Computed values

Q: What does Boltzmann equation in the hybrid HSE06 give for orthorhombic Be2GeN4Si (C222_1)?
A: The ratio of coherences' conductivity κ_C to total lattice thermal conductivity at 300 K (Boltzmann equation, HSE06) is 0.32 %, the max-to-min anisotropy ratio of the phonon thermal conductivity at 300 K from HSE06 BTE calculations is 1.37, the HSE06-BTE phonon thermal conductivity at 300 K, minimised over all directions is 58.72 W m⁻¹ K⁻¹, the HSE06 mean relative line width of the phonon modes at 300 K from the Peierls-Boltzmann equation is 0.41 % and the orientation-averaged phonon thermal conductivity at 300 K calculated with the HSE06 hybrid functional is 68.3 W m⁻¹ K⁻¹.

Task: estimate the Boltzmann equation in the hybrid HSE06 result for tetragonal Ba2CuMoO6 (I4/mmm).
Answer: ratio of coherences' conductivity κ_C to total lattice thermal conductivity at 300 K (Boltzmann equation, HSE06) 7.73 % and mode-averaged phonon linewidth normalized by frequency at 300 K with the HSE06 hybrid functional 2.8 %

Task: estimate the Boltzmann equation in the hybrid HSE06 result for triclinic Gd2O7Si2.
Answer: ratio of coherences' conductivity κ_C to total lattice thermal conductivity at 300 K (Boltzmann equation, HSE06) 27.32 % and mode-averaged phonon linewidth normalized by frequency at 300 K with the HSE06 hybrid functional 2.3 %

Q: What does Boltzmann equation in the hybrid HSE06 give for triclinic Al3Ba3Ga3O12SrTe (P1)?
A: The ratio of coherences' conductivity κ_C to total lattice thermal conductivity at 300 K (Boltzmann equation, HSE06) is 27.82 %, the max-to-min anisotropy ratio of the phonon thermal conductivity at 300 K from HSE06 BTE calculations is 1.17, the HSE06-BTE phonon thermal conductivity at 300 K, minimised over all directions is 1.17 W m⁻¹ K⁻¹, the mode-averaged phonon linewidth normalized by frequency at 300 K with the HSE06 hybrid functional is 3.8 % and the mean phonon thermal conductivity at 300 K from Boltzmann transport with the HSE06 hybrid functional is 1.26 W m⁻¹ K⁻¹.

Q: What does Boltzmann equation in the hybrid HSE06 give for CuPt-ordered Ga0.5Al0.5As?
A: The ratio of coherences' conductivity κ_C to total lattice thermal conductivity at 300 K (Boltzmann equation, HSE06) is 0.18 %, the κ_lat anisotropy (most conductive over least conductive direction) at T = 300 K in HSE06 is 1.2, the HSE06 lattice thermal conductivity along the least conductive direction at 300 K is 39.24 W m⁻¹ K⁻¹, the mode-averaged phonon linewidth normalized by frequency at 300 K with the HSE06 hybrid functional is 0.3 % and the mean phonon thermal conductivity at 300 K from Boltzmann transport with the HSE06 hybrid functional is 44.04 W m⁻¹ K⁻¹.
Experimentally, Ga0.5Al0.5As (alloy, F-43m) has a thermal conductivity of 11 W/(m K) (alloy).

Task: estimate the Boltzmann equation in the hybrid HSE06 result for hexagonal CuO2Rh (P6_3/mmc).
Answer: ratio of coherences' conductivity κ_C to total lattice thermal conductivity at 300 K (Boltzmann equation, HSE06) 1.29 %, max-to-min anisotropy ratio of the phonon thermal conductivity at 300 K from HSE06 BTE calculations 1.22, HSE06-BTE phonon thermal conductivity at 300 K, minimised over all directions 90.00 W m⁻¹ K⁻¹, HSE06 mean relative line width of the phonon modes at 300 K from the Peierls-Boltzmann equation 0.37 % and orientation-averaged phonon thermal conductivity at 300 K calculated with the HSE06 hybrid functional 103.4 W m⁻¹ K⁻¹

Q: What does Boltzmann equation in the hybrid HSE06 give for tetragonal MgNiO2 (I4_1/amd)?
A: The ratio of coherences' conductivity κ_C to total lattice thermal conductivity at 300 K (Boltzmann equation, HSE06) is 1.39 % and the HSE06 mean relative line width of the phonon modes at 300 K from the Peierls-Boltzmann equation is 1.14 %.

Q: What does Boltzmann equation in the hybrid HSE06 give for trigonal O6Ru2Sr (P-31m)?
A: The ratio of coherences' conductivity κ_C to total lattice thermal conductivity at 300 K (Boltzmann equation, HSE06) is 3.11 % and the mode-averaged phonon linewidth normalized by frequency at 300 K with the HSE06 hybrid functional is 1.2 %.